Compound, Symmetry, System, Method, Formation energy [eV per atom]
NbMg2B6, P6/mmm, no spin, r2SCAN, -0.41
PNH3Cl3, P21/m, no spin, r²SCAN+D4, -0.63
IrNiF6, R-3, -, r²SCAN+U, -1.92
CdEu4S5, I4/m, -, PBE, -1.82
Sn4PtCs4, P4_2/n, -, r²SCAN+rVV10, -0.42
NH4H2PSe2, Cmme, -, r²SCAN+D4, -0.26
PbGa2O4, Ama2, -, r²SCAN+rVV10, -1.87
Ti2NiMgO6, R3, -, r²SCAN+U, -2.87